crystal & space group & functional & mean Bader basin volume (Mn) [Å³] & mean Bader basin volume (Pa) [Å³] & mean Bader basin volume (Mo) [Å³] & mean Bader basin volume (O) [Å³] \\
\hline
MnPa$_{2}$MoO$_{8}$ (manganese protactinium molybdenum oxide) & I$\bar{4}$m2 & r²SCAN+U & 9.7 & 14.7 & 11.0 & 11.5 \\